Simulation summary

Crystal & Case & Method & Remark & Reverse reaction barrier with respect to separately adsorbed products [eV] \\
\hline
reaction Mo(Cp)* → Mo* + (Cp)* on Mo(110) precovered with 10.7 O per nm² & 1.12 nm² cell & rev-vdW-DF2 & this method missed its lab check on clean surfaces' barriers; the layer rearranges into a higher form than its reference, and a lower one may exist; the layer has a lower arrangement that the search missed; the saddle has no imaginary mode on a rigid slab; DFT didn't follow the whole path & 1.72 \\